DFT results

At the r2SCAN+rVV10 level, MgMn2Te3 (No. 193) shows a calculated band-gap energy of 0.92 eV. At the DFT (r2SCAN) level, NaAuTe2O8 (No. 12) shows a cell volume per atom of 14.1 A^3/atom. According to r2SCAN+rVV10, LaY3P4 (No. 12) has a mass per unit volume of 4.59 g/cc, an energy relative to competing phases of 16 meV/atom, an E_coh per atom of 5.78 eV per atom and a DOS(E_F) of 0.07 per eV per atom. Measurements on NaIO4 (H0_4, tetragonal, I41/a) find a density of 4.174 g/cm³. According to DFT (r2SCAN), NaIO4 (No. 13) has a mass per unit volume of 4.52 g/cc and an E_coh per atom of 2.97 eV per atom. At the DFT (r2SCAN) level, Gd2In (No. 194) shows a shear modulus G of 26 GPa and a Young's modulus (Y) of 67 GPa. At the r2SCAN+rVV10 level, K2OsO2(OH)4 (No. 107) shows a ΔH_f of -1.26 eV per atom. According to DFT-PBE, Zr2Ir5AlB2 (No. 127) has a magnetic moment of 0.00 Bohr magnetons per atom. At the r2SCAN+U level, KCo2F6 (P42/mmc) shows a magnetic moment of 0.11 Bohr magnetons per atom. According to HSE06 with spin-orbit coupling, Mg2GeTeBr4 (P-3m1) has a difference between the minimum direct gap and the fundamental gap (HSE06+SOC) of 0.61 eV. At the PBEsol+U+V level, Fe3O4 (Pmma) (element: Fe) shows a mean linear-response U of 6.40 eV, an average metal–ligand intersite Hubbard V from linear response of 0.98 eV and a d-orbital contribution to the valence band maximum from PBEsol+U+V of 25 %. At the DFT (r2SCAN) level, K3Sc2Sb3 (No. 12) shows a ΔH_f of -0.80 eV per atom. According to DFT (r2SCAN), AgF3 (No. 227) has a mass per unit volume of 3.25 g/cc, an energy relative to competing phases of 39 meV/atom, an E_coh per atom of 2.50 eV per atom and a DOS(E_F) of 0.37 per eV per atom.